Computed values

According to r2SCAN+rVV10, an unsupported slab model of β-Ga₂O₃(010) built from 10 cation layers of the C2/m crystal (indexed with a = 12.2 Å, b = 3.0 Å, c = 5.8 Å, coverage of 2 H₂O per 69 Å² on each surface) (remark: not checked against measurements; sensitive to the arrangement of H) has a change from the bulk in the spacing between cation layers 7 and 8 (counted from the face with the higher vacuum level) of -1.9 %, a change from the bulk in the spacing between cation layers 8 and 9 (counted from the face with the higher vacuum level) of 5.2 % and a change from the bulk in the spacing between cation layers 9 and 10 (counted from the face with the higher vacuum level) of -11.0 %.
At the HSE06 ΔSCF on r2SCAN+rVV10 geometries level, an O atom (in HO2; bonded to O, and to Zn of the surface; accepting an H bond from O) of reacted H2O2 (split into HO2 (on Zn) and H (on O)) on hydroxylated (0001) surface of wurtzite ZnO with 5.6 bridging OH groups per nm² (adsorbed at a surface density of 0.92 × 10¹⁴ per cm²) (remark: not checked against measurements; the slab has an unscreened polarization field; other products may be lower; less sure, as electrons probably drifted into a level that the hole pulls down) shows a core-level O 1s binding-energy shift (relative to O bonded to H and O in gaseous H2O2) of -6.18 eV.
At the DD-r2SCAN level, the (Hᵢ–Ta_Hf) defect complex in ordered Hf₀.₅Zr₀.₅O₂ (No. 7) (μ_tot(q = -1) = 1 μB, μ_tot(q = -2) = 0 μB, q = -2 in a metastable atomic configuration) (remark: a lower electronic state was found; such barriers missed their lab check, and real ones can be far lower) shows a classical capture barrier from the configuration-coordinate curves (electron capture at charge -1) of 0.06 eV and a Marcus capture barrier (electron capture at charge -1) of 0.06 eV.
According to PBEsol on HSE06 geometries, the (Mg_Si–As_Si) defect complex in 4H-SiC (4H polytype, charge 0, spin 1/2, on the quasi-cubic site of Si and the quasi-cubic site of Si, about C1 symmetry, nucleus: C with 4 Si at 1.88 to 1.90 Å, 2.87 Å from the atom with the most spin, the higher in isotropic coupling's size of 2 such) has an isotropic ¹³C hyperfine coupling a of 11.3 MHz, an axial ¹³C hyperfine coupling b (A∥ = a + 2b) of 6.15 MHz and a net spin on the atom (in its Voronoi cell) of 0.058 electrons.
According to r²SCAN, theta-phase CuAl₂, (112)[11̄0] symmetric tilt GB, W on Cu site (Cu substitutional site, 0.2 Å off the boundary plane, 1 solute/0.83 nm²) (remark: not checked against measurements) has a segregation energy from a substitutional site in bulk CuAl2 (negative if bound) of -0.73 eV.
According to RPBE on rescaled r2SCAN geometries, a substrate-free layer, 1.09 nm thick, parallel to the (0001) plane of hexagonal TaSi₂ (No. 180) (conduction along [112̄0] at 300 K, 5 atomic planes thick) (remark: not checked against measurements) has a ballistic conductance per width (Fermi level shifted by -0.2 eV) of 7.81 G₀/nm, a ballistic conductance per width (Fermi level shifted by -0.1 eV) of 8.95 G₀/nm, a ballistic conductance per width (Fermi level shifted by +0.1 eV) of 9.59 G₀/nm and a ballistic conductance per width (Fermi level shifted by +0.2 eV) of 8.57 G₀/nm.
At the HSE06 level, the (V_O–V_O) defect complex in monoclinic HfO₂ (4-fold Hf-coordinated O site (mean distance 2.20 Å) and 4-fold Hf-coordinated O site (mean distance 2.20 Å), total magnetic moment 0 μB for q = -2 and 1 μB for q = -3) (remark: the spin is unsure) shows a mass-weighted displacement ΔQ between the charge states (-2/-3) of 1.61 amu^½ Å and a largest displacement of an atom between the charge states (-2/-3) of 0.05 Å.
At the RPBE//rev-vdW-DF2 level, SiCl₄ on Si-terminated tetragonal WSi₂(112) with 8.0 preadsorbed Cl atoms per nm² (cell cross-section 1.24 nm^2) (remark: the same calculation in rev-vdW-DF2 missed its lab check on clean surfaces; the surface itself rearranges; the layer has a lower arrangement that the search missed; may include a further rebuilding of the surface) shows an adsorption energy (negative if bound) of 0.20 eV and a change in adsorption energy from the clean surface (positive if weaker) of -0.03 eV.
According to HSE06 on r2SCAN geometries, an O atom (bonded to 2 Ga and 1 Zn; 2.69 Å from the defect) at an O vacancy (charge 0; the missing O was bonded to 3 Ga; nearest metals Ga at 1.3 Å, Ga at 1.8 Å, Ga at 2.9 Å, Zn at 3.4 Å and Ga at 3.5 Å) in amorphous Ga-Zn oxide (Ga:Zn = 2:1) (remark: such values missed their lab check; a learned potential made the glass; includes a lasting rearrangement of the glass; the sign means little, as η is near 1) has a quadrupole coupling C_Q of ¹⁷O of -5.18 MHz.
According to ωB97M-V/SMD//B3LYP-D4, Si-H bond oxidation by H₂O₂ in aqueous solution, SiH(NH₂)₂-H cluster model of hydrogen-rich nitride or polysilazane (reactants plus 3 explicit H2O, etchant conc. 1 M, multistep oxidative route) (remark: this method missed its lab check) has a Gibbs energy of the fourth transition state relative to the separated reactants (3 H transfers, 25 °C) of 31.5 kJ/mol, a Gibbs energy of the fourth intermediate relative to the separated reactants (adduct, 25 °C) of -38.5 kJ/mol and a Gibbs energy of the product complex relative to the separated reactants (25 °C) of -470.1 kJ/mol.
According to rev-vdW-DF2, the band of the Si-O stretch of OH bonded to Si (mixed with the bend of OH bonded to Si; motion of the slab's own bonds; the lower in wavenumber of 2 such; 3 modes per cell) at the reacting site after the step O-MoOCl3* + H → O-MoOCl2* + HCl (earlier: MoOCl4 binds at O-H and loses Cl as HCl) on SiO₂(101) (α-cristobalite, 4.9 single silanols/nm²) (supercell cross-section 1.6 nm²) (remark: the product may have lower forms) has a mean length of the stretching bonds of 1.642 Å.
At the B2GP-PLYP-D3(BJ)//ωB97X-D3(BJ) level, the gas-phase ion-pair formation e⁻ + MnCp(CO)(OH2) → Mn(CO)(OH2)⁺ + Cp⁻ + e⁻ (remark: not checked against measurements; a ground state's spin is unsure; spin-contaminated) shows a thermochemical threshold energy at 0 K of 7.07 eV.
At the HSE06 on r2SCAN geometries level, an O atom (bonded to 1 In, 1 Ga and 1 Zn; to 1 In, 1 Ga and 2 Zn without the defect; 3.17 Å from the defect) at an O vacancy holding two H (charge +2; as one H on metal and a hydroxyl; the missing O was bonded to 2 In and 2 Zn; nearest metals Zn at 1.9 Å, In at 2.2 Å, In at 2.5 Å, Zn at 2.6 Å and Ga at 3.3 Å) in amorphous In-Ga-Zn oxide (In:Ga:Zn = 1:1:2) (remark: such values missed their lab check; a learned potential made the glass) shows a quadrupole coupling C_Q of ¹⁷O of 6.08 MHz.
At the ωB97X-D3(BJ) level, the transition state of the gas-phase oxidative addition NbHCp2 + CH3OH → NbH2(CH3O)Cp2 (on the singlet potential energy surface) shows a O-H distance (breaking bond) of 1.34 Å, a O-H Mayer bond order (breaking bond) of 0.30, a Nb-O distance (forming bond) of 2.23 Å, a Nb-O Mayer bond order (forming bond) of 0.42, a Nb-H distance (forming bond) of 1.77 Å and a Nb-H Mayer bond order (forming bond) of 0.55.
According to rev-vdW-DF2//r2SCAN+rVV10, O₂(ads) on bare α-phase Al₂O₃(11̄02) (non-dissociative adsorption, θ = 0.82 nm⁻²) (remark: not checked against measurements) has an adsorption energy (negative if bound) of -0.22 eV.
At the level of a collision-limit estimate on ωB97M(2)//PBE0-D3(BJ), the gas-phase reaction In(CF3)Cl2 → InCl2 + CF3 (remark: not checked against measurements) shows a log10 of an upper bound on the high-pressure rate constant in s⁻¹ (200 °C) of -6.8, a log10 of an upper bound on the high-pressure rate constant in s⁻¹ (300 °C) of -2.3 and a log10 of an upper bound on the high-pressure rate constant in s⁻¹ (400 °C) of 0.8.
At the r²SCAN level, the pair of off-center substitutional C atoms on Ni sites in orthorhombic NiSi (No. 62) (MnP type structure, 96-site supercell, 1.56 Å apart, on lattice sites 2.65 Å apart, sharing no host neighbours, one C beside 3 Si, one C beside 3 Si and 1 Ni) (remark: not checked against measurements; may include binding to the vacancy beside C; the interaction reaches far, so further shells and periodic images may matter) shows a binding energy (positive if they attract) of 1.269 eV.
At the r2SCAN+rVV10 on r2SCAN geometries level, cleavage fracture on a (0001) plane decorated with Ir_Ru substitutional defects in hexagonal Ru (No. 194) (Ir areal density 3.95 nm⁻², i.e. 1 per 4 in-plane primitive cells, uncharged cell, interlayer spacing 2.13 Å at the cut) (remark: not checked against measurements) shows a change in the rigid work of separation per Ir atom (from the pure crystal's) of -0.26 eV, a peak traction (in rigid separation, estimated at r2SCAN's peak opening) of 41.7 GPa and a relative change in the peak traction (from the pure crystal's, estimated at r2SCAN's peak opening) of -0.8 %.
According to r²SCAN, the Σ13 (320)[001] symmetric tilt grain boundary in fcc Cu (uniaxial tensile strain along the GB normal, no Poisson contraction, 0 K, 50-site bicrystal, narrowest width 3.6 Å, GB separation 13 Å, cutoff energy 450 eV) has a mean lateral stress (at the highest normal stress, tension positive) of 10.5 GPa and a shear stress on the boundary plane (at the highest normal stress) of 0.0 GPa.
At the scalar-relativistic r2SCAN level, the isolated neutral Hf–Hg diatomic system (mercury projectile, hafnium target at rest, energies in the laboratory system, classical scattering by the repulsive branch of the lowest state identified) (remark: not checked against measurements) shows a nuclear stopping cross section (at 212 eV) of 596 eV Å², a nuclear stopping cross section (at 637 eV) of 1170 eV Å², a nuclear stopping cross section (at 2124 eV) of 2340 eV Å² and a nuclear stopping cross section (at 6371 eV) of 4130 eV Å².
At the RPBE on rescaled rev-vdW-DF2 geometries level, Cl/CoSi₂(110) (Co–Si-terminated surface) (1.2 Cl/nm², most stable site) (remark: the same calculation in rev-vdW-DF2 missed its lab check on pure metals) shows an adsorption energy (Cl taken from gaseous HCl minus ½ H2, negative if exothermic) of -0.67 eV.
According to HSE06 on r2SCAN+rVV10 geometries, polar orthorhombic Hf₀.₅Zr₀.₅O₂ (Pca2₁) with N on 3.12% of anion sites, charge-compensated by vacancies on 1.56% of O sites (uniform cation-plane-crossing switching path through Pbcm (oxygen crosses), (001) film, ε_biax = -2%, one quasirandom Hf₁₆Zr₁₆O₆₁N₂ cell) has a computed band gap (at the transition state) of 4.3 eV.
At the r2SCAN on r2SCAN+rVV10 geometries level, a C atom (in C12H33HfN4; bonded to 3 H and N; C-N 1.48 Å) of reacted Hf(NEtMe)4 (turned into C12H33HfN4 (with H from the slab, on O)) on bixbyite (Ia-3) In₂O₃ with a hydroxylated (111) face carrying bridging OH at an areal density of 3.4 nm⁻² (adsorbed at a surface density of 0.56 × 10¹⁴ per cm²) (remark: other products may be lower) shows a Bader charge of C (ground state) of 0.28 e, a Bader charge of C (with the core hole, counting its charge) of -0.81 e and an adsorbate's gain of Bader electrons with the core hole (which overstates the charge transfer) of 0.11.
According to r2SCAN+rVV10, SiMe3(NHSiMe3) adsorbed on bare GaN(10-10) (coverage 0.55 per nm², intact) (remark: at best metastable, as a reacted form is lower in r2SCAN+rVV10) has a deformation energy of the surface of 0.35 eV, a deformation energy of the adsorbate of 0.73 eV, an interaction energy of the deformed adsorbate and surface of -2.73 eV and a nonlocal dispersion term of the adsorption energy of -0.72 eV.
At the r2SCAN+rVV10 level, one He atom in Na₂Si₂O₅ with an amorphous structure (at one cell's bottleneck, in a ring of 4 Na, 1 Si and 5 O atoms, centred 1.21 Å from the nearest atom of the undisturbed glass, closest contact He to Na 1.92 Å) (remark: a learned potential made the glass; bonds of the glass change) shows a length of the hop over the barrier of 5.0 Å, a largest net move of an atom of the glass in the hop over the barrier of 0.3 Å, a barrier of that single hop from its shallower side (at coarser settings) of 0.13 eV and a barrier of that single hop from its deeper side (at coarser settings) of 0.62 eV.
According to r²SCAN, an In atom (neighbours O at 2.10, 2.16, 2.19 and 2.20 Å; nearest metal In at 3.16 Å; 1.99 Å from the defect) with the most spin in its sphere at an O vacancy with one H 2.6 Å away (charge 0; as H on metal; the missing O was bonded to 3 In; the metals nearest to the vacant site are In at 2.0 Å, In at 2.1 Å, In at 2.3 Å, Zn at 3.3 Å and Zn at 3.3 Å) in amorphous ternary oxide containing indium and zinc in a mole ratio of 5 to 1 (remark: not checked against measurements; a learned potential made the glass; it may ionize in a larger cell; this method's Ga and In couplings were 30 to 70% too small in two measured radicals; the isotropic part lacks core polarization; this form is never the stable one in HSE06) has an isotropic ¹¹⁵In hyperfine coupling of 3359 MHz, a principal ¹¹⁵In hyperfine value (smallest in size) of 3289 MHz, a principal ¹¹⁵In hyperfine value (middle in size) of 3293 MHz and a principal ¹¹⁵In hyperfine value (largest in size) of 3496 MHz.
According to PBEsol on rescaled r2SCAN geometries, C interstitial migration in hexagonal Zr (No. 194) (remark: the same calculation in r2SCAN missed its lab check on diffusivities) has a migration barrier for diffusion within the (001) plane (without zero-point energy) of 1.99 eV and a migration barrier for diffusion within the (001) plane (with zero-point energy from r2SCAN) of 1.95 eV.
According to RPBE on rescaled rev-vdW-DF2 geometries, substitutional Rh on the Ti site 4.2 Å below the Si-terminated C49-TiSi₂(021) surface (a shortest, c intermediate, b longest axis) (remark: the same calculation in rev-vdW-DF2 missed its lab check on pure metals; the real surface would probably be partly covered by its own adatoms) has a substitution energy (Rh taken from solid Rh, Ti returned to solid Ti) of 1.61 eV and a segregation energy (from the like site 4.5 Å deep, negative if this site is favored) of 0.03 eV.
According to HSE06 at r2SCAN's lattice, interstitial O in MgO (Fm-3m) (charge 0, D3d symmetry) has a bond length O-O (at the defect) of 1.398 Å.
According to PBE0-D3(BJ)/SMD//B3LYP-D4 with no outer waters and a literature proton hydration energy, [Sc(H₂PO₄)(H₂O)₅]2+ = [Sc(HPO₄)(H₂O)₅]+ + H+ (aqueous) (ligand, in any protonation state: phosphate) (remark: the same calculation in ωB97M-V/SMD missed its lab check; the method's mean absolute error on like measurements is 4.1 log units) has a pKa at 25 °C of 2.7.
At the ωB97X-D3(BJ) level, the entrance-channel complex of the gas-phase MoCl₅ + Al(C₂H₅)₃ → Mo(C₂H₅)Cl₄ + Al(C₂H₅)₂Cl exchange reaction (spin-1/2 state) shows an entropy at 298 K and 1 bar relative to the separated reactants of -180.9 J/(mol K), a total Hirshfeld charge on the first reactant's atoms of 0.29 e and a net spin population on the first reactant's atoms of 0.99.
At the HSE06 on r2SCAN geometries level, an H atom (neighbours Ga at 1.59 Å (which has 3 O); nearest O at 2.61 and 2.66 Å) at an O vacancy holding two H (charge +2; as one H on metal and a hydroxyl; the missing O was bonded to 1 In and 2 Ga; nearest metals Ga at 2.0 Å, Ga at 2.1 Å, In at 2.4 Å, In at 3.0 Å and Ga at 3.7 Å) in amorphous ternary oxide containing indium and gallium in a mole ratio of 2 to 1 (remark: such values missed their lab check, which had only other elements; a learned potential made the glass) shows a quadrupole coupling C_Q of ²H of 0.072 MHz and a field-gradient asymmetry η of 0.16.